Simulation summary

Within r²SCAN (on a learned potential's structures, which DFT didn't relax again where its forces were small, with any size correction from that potential's own relaxations), Ba3V2O8 (R-3m) is found to have a migration barrier for interstitial H along the easiest path of 0.363 eV.
MoO6Sc2 (P4_2/mnm) was studied in r²SCAN (on a learned potential's structures, which DFT didn't relax again where its forces were small, with any size correction from that potential's own relaxations), where its migration barrier for interstitial H along the easiest path equals 1.019 eV.